Q: What does r2SCAN+rVV10 give for a KSiAs(10-10) slab (space group P6<sub>3</sub>mc)?
A: The vacuum work function is 2.82 eV.

Q: What does r2SCAN give for Bi<sub>4</sub>Ta<sub>9</sub>Nb<sub>3</sub>S<sub>24</sub> (space group P-62m) (temperature: 300)?
A: The r2SCAN Boltzmann-transport lattice thermal conductivity κ<sub>l</sub> along the best-conducting direction at room temperature is 9.45 W/mK, the directionally averaged lattice thermal conductivity κ<sub>l</sub> at room temperature for a monoisotopic composition (Peierls–Boltzmann equation, r2SCAN) is 6.99 W/mK, the Γ<sub>4ph</sub>/Γ<sub>total</sub> of heat-carrying phonons at room temperature (r2SCAN, BTE) is 10.1 %, the phonon mean free path at 50% cumulative lattice thermal conductivity at room temperature (BTE, r2SCAN) is 44.1 nm, the BTE-calculated LTC along the a axis at room temperature using r2SCAN is 9.45 W/mK and the κ<sub>lat</sub>,b (300 K, BTE, r2SCAN) is 9.45 W/mK.

Q: What does r2SCAN+rVV10 give for a Gd<sub>2</sub>RhIrB<sub>4</sub>(11-1) slab (space group P2<sub>1</sub>/m)?
A: The vacuum work function is 3.50 eV.

Q: What does r2SCAN give for Gd<sub>2</sub>Te<sub>2</sub>O<sub>7</sub> (space group Fd-3m)?
A: The average volume per atom is 14.2 A^3/atom.

Q: What does r2SCAN give for Ta2W2FeB4 (space group C2/m)?
A: The shear modulus G is 209 GPa and the tensile modulus is 512 GPa.

Q: What does r2SCAN give for a Fe<sub>4</sub>N(105) slab (space group I4/mmm)?
A: The vacuum work function is 4.05 eV.

Task: estimate the HSE06 result for TiAuAl (space group P63/mmc).
Answer: theoretical bandgap 0.00 eV

Task: estimate the r2SCAN result for a PbHg<sub>3</sub>Ti<sub>4</sub>O<sub>12</sub>(111) slab (space group Im-3).
Answer: surface energy σ 0.95 J m⁻²

Q: What does r2SCAN+U give for K<sub>3</sub>Ni<sub>2</sub>SbO<sub>6</sub> (space group C2/m)?
A: The bulk modulus B is 110 GPa.

Task: estimate the HSE06 result for PbThTeO6 (space group P212121).
Answer: theoretical smallest direct gap 4.30 eV

Q: What does r2SCAN give for Sc<sub>2</sub>ZnC (space group P4/nmm)?
A: The shear modulus G is 59 GPa and the tensile modulus is 149 GPa.

Task: estimate the HSE06 result for Sr<sub>2</sub>Bi<sub>2</sub>CuTi<sub>3</sub>O<sub>12</sub> (space group C2).
Answer: theoretical bandgap 3.50 eV